Within r2SCAN+rVV10, the 5-cation-layer unsupported (110) slab of polar Pmn2_1 HfO2 (indexed with a = 3.4 Å, b = 5.1 Å, c = 3.8 Å, no adsorbates) (remark: not checked against measurements) is found to have an ECN of cation layer 1 from each surface, averaged over the two sides of 5.65, an ECN of cation layer 2 from each surface, averaged over the two sides of 6.7 and an ECN of cation layer 3 from each surface, averaged over the two sides of 6.7.

an m-ZrO2 (111) slab in vacuum (P21/c, 5 cation layers) (adsorbate density 3 H2O/49 Å² on each face) was studied in r2SCAN+rVV10 (remark: not checked against measurements), where its ECN of cation layer 1 from each surface, averaged over the two sides equals 6.5, its ECN of cation layer 2 from each surface, averaged over the two sides equals 6.6 and its ECN of cation layer 3 from each surface, averaged over the two sides equals 6.7.

Within r2SCAN+rVV10, a free-standing (001) film of 4 cation layers cut from polar orthorhombic (Pca21) Hf0.5Zr0.5O2 (polar axis c, Hf and Zr in alternate planes, with 2 H2O taken up on each face per 26 Å² cell, faces named by its polarization as cut) (remark: not checked against measurements; the film left that phase as it relaxed, and what it became depends on the search) is found to have a cation layer 1 effective coordination number (layers numbered from the +P face) of 6.7, a cation layer 2 effective coordination number (layers numbered from the +P face) of 6.7, a cation layer 3 effective coordination number (layers numbered from the +P face) of 6.7 and a cation layer 4 effective coordination number (layers numbered from the +P face) of 6.7.